1. V<sub>4</sub>ZnC<sub>2</sub>As [P-6m2, No. 187], uniaxial [11-20] strain of +0.75%: HSE12s density of states within about 0.2 eV of the Fermi level 0.403 states/eV per atom, energy relative to the unstrained cell 0.714 meV/atom, uniaxial stress, positive in tension 2.468 GPa
2. NbW7 [P4/mmm], +3.6% uniaxial strain along [110]: r2SCAN-L density of states within about 0.2 eV of the Fermi level 0.376 states/eV per atom
3. MnFe<sub>4</sub>Co<sub>4</sub>Ni [P4mm, No. 99]: PBEsol (remark: doubtful) density of states within about 0.2 eV of the Fermi level 1.344 states/eV per atom, spin polarisation near the Fermi level -0.69 %
4. HfMnC [P-62m, No. 189], -0.8% isotropic strain within the (0001) plane: r2SCAN density of states within about 0.2 eV of the Fermi level 0.473 states/eV per atom, energy relative to the unstrained cell 2.892 meV/atom, mean in-plane stress, positive in tension -5.042 GPa
5. Pd<sub>3</sub>Cd [Pm-3m, No. 221]: HSE06 density of states within about 0.2 eV of the Fermi level 0.548 states/eV per atom
6. CsNaCd<sub>2</sub>Sb<sub>2</sub> [P-3m1, No. 164], uniaxial [1-100] strain of -1.5%: PBEsol density of states within about 0.2 eV of the Fermi level 0.061 states/eV per atom, energy relative to the unstrained cell 1.176 meV/atom, uniaxial stress, positive in tension -0.764 GPa
7. Cr4CoNiB4 [Pmmm]: HSE06 density of states within about 0.2 eV of the Fermi level 0.340 states/eV per atom
8. Nb<sub>6</sub>MnMg [Pm-3, No. 200], uniaxial [111] strain of -0.8%: r2SCAN+SOC (remark: doubtful) density of states within about 0.2 eV of the Fermi level 0.711 states/eV per atom
9. Zr<sub>3</sub>NbCN<sub>3</sub> [Amm2, No. 38]: HSE06 density of states within about 0.2 eV of the Fermi level 0.259 states/eV per atom, shear modulus (Hill average) 169.4 GPa, Young's modulus (Hill average) 421.3 GPa, Poisson's ratio (Hill average) 0.243, longitudinal speed of sound in a polycrystal 8.202 km/s, transverse speed of sound in a polycrystal 4.776 km/s
10. PdCu<sub>6</sub>Ge [P-6m2, No. 187]: SCAN density of states within about 0.2 eV of the Fermi level 0.292 states/eV per atom
11. VFeIr<sub>2</sub> [Pmmm, No. 47]: LDA density of states within about 0.2 eV of the Fermi level 1.120 states/eV per atom, mean Fermi velocity 3.137 10⁵ m/s, spin polarisation near the Fermi level -9.16 %, largest spin moment on one atom 2.302 μB
12. rutile VO2 [P42/mnm], +3% shear strain between [001] and [100]: PBEsol density of states within about 0.2 eV of the Fermi level 0.510 states/eV per atom, spin polarisation near the Fermi level 82.48 %, largest spin moment on one atom 1.015 μB, energy relative to the unstrained cell 3.648 meV/atom, shear stress 4.002 GPa
13. PdAs2O6 [P-31m], +0.5% biaxial strain in the (10-10) plane: r2SCAN density of states within about 0.2 eV of the Fermi level 0.444 states/eV per atom, energy relative to the unstrained cell 0.286 meV/atom, mean in-plane stress, positive in tension 1.223 GPa
14. Ru3Pt2Ag [Cm], +0.5% biaxial strain in the (001) plane: MS0 density of states within about 0.2 eV of the Fermi level 1.077 states/eV per atom
15. Ti<sub>4</sub>Ru<sub>5</sub>Al [P4/mmm, No. 123], uniaxial [100] strain of -1.2%: OFR2 density of states within about 0.2 eV of the Fermi level 0.239 states/eV per atom
16. Cu<sub>4</sub>In<sub>3</sub>Sn<sub>3</sub> [P3m1, No. 156]: BEEF-vdW (remark: doubtful) density of states within about 0.2 eV of the Fermi level 0.316 states/eV per atom
17. TaTi<sub>2</sub> [Cmmm, No. 65]: r2SCAN density of states within about 0.2 eV of the Fermi level 1.982 states/eV per atom
18. CuGe<sub>4</sub>Se<sub>3</sub>Te<sub>2</sub> [I4mm, No. 107]: LDA density of states within about 0.2 eV of the Fermi level 0.389 states/eV per atom
19. Cr<sub>2</sub>Te<sub>2</sub>ClI [Pmm2, No. 25], cell parameters taken from Cr<sub>2</sub>Se<sub>2</sub>ClI: r2SCAN+rVV10 density of states within about 0.2 eV of the Fermi level 0.171 states/eV per atom, spin polarisation near the Fermi level 75.82 %, largest spin moment on one atom 3.246 μB
20. Zn<sub>4</sub>Cu<sub>3</sub> [I4/mmm, No. 139], uniaxial [110] strain of -1.5%: r2SCAN density of states within about 0.2 eV of the Fermi level 0.218 states/eV per atom, energy relative to the unstrained cell 1.091 meV/atom, uniaxial stress, positive in tension -1.413 GPa
21. Ir2B3 [P63/mmc]: HSE03 density of states within about 0.2 eV of the Fermi level 0.193 states/eV per atom, shear modulus (Hill average) 120.6 GPa, Young's modulus (Hill average) 320.7 GPa, elastic constant C11 393.2 GPa, elastic constant C12 244.2 GPa, elastic constant C13 200.0 GPa
22. InB<sub>4</sub>N<sub>3</sub>P<sub>2</sub> [R3m, No. 160]: r2SCAN density of states within about 0.2 eV of the Fermi level 0.068 states/eV per atom
23. CaTl<sub>2</sub>Po<sub>4</sub> [I4/mmm, No. 139]: HSE06 density of states within about 0.2 eV of the Fermi level 0.435 states/eV per atom
24. MoFeGaC [P-3m1]: HISS density of states within about 0.2 eV of the Fermi level 0.252 states/eV per atom, spin polarisation near the Fermi level -2.96 %, largest spin moment on one atom 2.731 μB
25. Mo<sub>3</sub>Cr<sub>2</sub> [P4/mmm, No. 123], uniaxial [001] strain of +2.4%: r2SCAN density of states within about 0.2 eV of the Fermi level 0.588 states/eV per atom, energy relative to the unstrained cell 9.317 meV/atom, uniaxial stress, positive in tension 8.848 GPa
26. RuNi<sub>3</sub> [Pm-3m, No. 221], cell parameters taken from RuPd<sub>3</sub>: PBEsol+SOC density of states within about 0.2 eV of the Fermi level 1.471 states/eV per atom, largest spin moment on one atom 1.865 μB, largest orbital moment on one atom, in size 0.100 μB
27. Co<sub>2</sub>FeB<sub>2</sub> [P4/mbm, No. 127], cell parameters taken from W<sub>2</sub>FeB<sub>2</sub>: PBEsol density of states within about 0.2 eV of the Fermi level 1.111 states/eV per atom, spin polarisation near the Fermi level -56.61 %, largest spin moment on one atom 2.533 μB, orbital moment of the most magnetic element 0.064 μB
28. SrPd<sub>5</sub>Ga<sub>2</sub> [Immm, No. 71], -1.2% isotropic strain within the (100) plane: PBEsol density of states within about 0.2 eV of the Fermi level 0.294 states/eV per atom, energy relative to the unstrained cell 3.112 meV/atom, mean in-plane stress, positive in tension -2.381 GPa
29. Nb<sub>5</sub>Cd<sub>2</sub> [I4/mmm, No. 139], cell parameters taken from Nb<sub>5</sub>Au<sub>2</sub>: PBEsol density of states within about 0.2 eV of the Fermi level 0.767 states/eV per atom
30. CrNi6Pb [P4/mmm]: PBEsol+SOC density of states within about 0.2 eV of the Fermi level 0.960 states/eV per atom, largest spin moment on one atom 1.680 μB, largest orbital moment on one atom, in size 0.019 μB
31. Nb4FeCu3 [P4/mmm]: LDA density of states within about 0.2 eV of the Fermi level 1.056 states/eV per atom
32. TlOI [Pmmn, No. 59]: rev-vdW-DF2 density of states within about 0.2 eV of the Fermi level 0.155 states/eV per atom, shear modulus (Hill average) 12.12 GPa, Young's modulus (Hill average) 32.04 GPa, Poisson's ratio (Hill average) 0.322